Simulation summary

formula, space group, system, functional, remark, result
ZnCu₃Ag₂, "P4/mmm, #123", -, r2SCAN+rVV10, -, average volume per atom 13.5 Å^3/atom
Sr₂Ra₄Se₅S, "C2/m, #12", -, DFT (PBEsol), -, formation energy from the elements -1.95 eV/atom
D03 AlCu₃, -, +1% (111) biaxial strain, DFT (LDA), -, electronic density of states near the Fermi level (within about 0.2 eV) 0.255 states/eV per atom; average Fermi velocity 12.08 10⁵ m/s; total energy per atom referenced to zero strain 3.148 meV per atom; direction-averaged in-plane stress σip (positive for tension) 4.089 GPa
MgCa₂F₆, "I4/mmm, #139", -, PET-MAD-S 1.6 (machine-learned potential), -, formation energy from the elements -3.97 eV/atom
Be2SSe, I-42d, at 4 GPa, DFT (PBEsol), -, lowest Γ-point phonon frequency excluding acoustic modes (imaginary reported as negative) 156.1 1/cm; average electronic part of the relative permittivity 5.874; directionally averaged long-wavelength refractive index 2.424; optical anisotropy Δn (ne − no) 0.001
B2 IrY, -, -, DFT (PBEsol), -, electronic density of states near the Fermi level (within about 0.4 eV) 0.431 states/eV per atom; C11 129.1 GPa; C12 152.8 GPa; C44 60.75 GPa
Ta8Si3C, P-3m1, -, r2SCAN+SOC, -, electronic density of states near the Fermi level (within about 0.4 eV) 0.399 states/eV per atom; Ta₂C–Ta₂Si mixing energy (P-3m1 endmembers as reference) 136.5 meV per atom
BiOF (bismuthyl fluoride), "P6₃mc, #186", -, DFT (PBEsol), doubtful: two programs disagree under PBEsol, total (electronic + ionic) dielectric constant 72.0
Cu₄PtLa, "P-6m2, #187", -, HISS+SOC, -, average volume per atom 16.6 Å^3/atom
AuSr₂, "Fm-3m, #225", -, N12, -, lowest Γ-point phonon frequency excluding acoustic modes (imaginary reported as negative) 78.68 1/cm
NbTiSe₄, "P2/m, #10", +2% (001) biaxial strain, DFT (LDA), -, electronic density of states near the Fermi level (within about 0.2 eV) 0.522 states/eV per atom; total energy per atom referenced to zero strain 8.158 meV per atom; direction-averaged in-plane stress σip (positive for tension) 3.103 GPa
Ba₂CsO₆I, "R3, #146", -, DFT (PBEsol), -, total (electronic + ionic) dielectric constant 11.7
Ge₂As₂Te₅, "P-3m1, #164", -0.8% (10-10) biaxial strain, r2SCAN+rVV10, -, theoretical energy band gap 0.19 eV
In₂Zn₂CdO₆, "R3m, #160", +1.5% (11-20) biaxial strain, r2SCAN+D3(BJ)-ATM, -, theoretical minimum direct band gap 0.775 eV
Heusler GaFe₂V, -, -, DFT (PBEsol), -, average volume per atom 11.2 Å^3/atom
ZnScMg₂, "F-43m, #216", -, PET-OMat-S (machine-learned potential), without LO-TO splitting, highest phonon wavenumber at q = 0 (without LO–TO splitting) 271 1/cm